crystal, symmetry, case, theory, remark, result
Rh(CH2CHCH2)3 adsorbed on the Rh(100) surface, -, -, rev-vdW-DF2, this method missed its lab check; a bond is so stretched that an adsorbate may be little more than its pieces, "adsorption energy (negative if bound) -4.21 eV; formation energy (against Rh(s), CH4(g) and H2(g)) 6.22 eV"
amorphous In-Ga oxide (In:Ga = 1:2), -, "O atom (neighbours Ga at 1.84 Å (which has 5 O), Ga at 1.85 Å (4 O), In at 2.15 Å (6 O)), defect-free, quenched sample 7, 1 eV broadening, energy scale calibrated to ZnO's measured peak", r2SCAN with a full core hole, not checked against measurements; a learned potential made the glass, peak cross-section of the O K-edge absorption (1st of 3 peaks) 1.27 Mb; peak cross-section of the O K-edge absorption (2nd of 3 peaks) 0.79 Mb; peak cross-section of the O K-edge absorption (3rd of 3 peaks) 0.61 Mb
gas-phase dissociative ionization e⁻ + HfH(NMe2) → HfH + NMe2⁺ (rearranged) + 2 e⁻, -, -, PBE0-D3(BJ)//ωB97X-D3(BJ), not checked against measurements; the spin-orbit correction may lower a closed shell slightly too much, thermochemical threshold energy at 0 K 9.97 eV
GaAlAs2 (P-4m2) with Zn on 12.5% of the Ga sites (1.4×10²¹ cm⁻³), -, "ordered alloy, periodic array of neutral dopants, at the undoped r2SCAN lattice, no spin-orbit coupling", TASK on r2SCAN geometries, the same calculation in HSE06 missed its lab check, calculated change in the band gap on doping (between the host-like band edges) 0.038 eV
"oxidative attack of aqueous H2O2, together with HF, on the Si–Ge bond of the SiGe model cluster SiH(GeH3)(OH)-GeH3", -, "3 further explicit waters, etchant at 1 mol/L, its parts already together, multistep oxidation", PBE0-D3(BJ)/SMD//B3LYP-D4, this method missed its lab check; the change with temperature is unreliable; ωB97M-V's barriers for Ge and SiGe are far above those from measured etch rates, "log10 of the Eyring rate per bond in s⁻¹ (80 °C, 1 mol/L of preassociated etchant) 0.0"
substitutional gadolinium at the Zr site in the 180° polarization domain wall lying on (100) in Pca2_1 ZrO2, -, "with the tetragonal pattern kept and the polar layers in register, charge -1, defect at (0, 0, 0) of the non-polar parent's cell, one defect per 51 Å² of wall", r2SCAN on r2SCAN+rVV10 geometries, "not checked against measurements; uncorrected for its images' field, which can attract the wall", size of its energy difference between the two domains 0.004 eV
hexagonal Al3Zr4, P6/mmm, "O_i–V_Zr, vacancy on the 2d Zr site", PBEsol + defect scattering theory, "not checked against measurements; only metastable, as the same atoms are lower as a pair", residual resistivity in the dilute limit (averaged over directions) 46.9 μΩ cm per at.%
hexagonal tantalum nitride, P-6m2, "vacancy-mediated migration of tin, on N's site, paired with a vacancy of N", DFT (r2SCAN), not checked against measurements; may not be converged with the cell's size; a structure wasn't relaxed in its final electronic state, solute-vacancy binding energy (positive if they attract) 0.76 eV